Calculated properties

* HfO8SiTi2 (Pmmm), fixed HfTi2GeO8 cell: DFT (PBEsol) mean distance to the nearest neighbour 1.931 Å, mean distance from the Si site to its 6 nearest neighbours 1.916 Å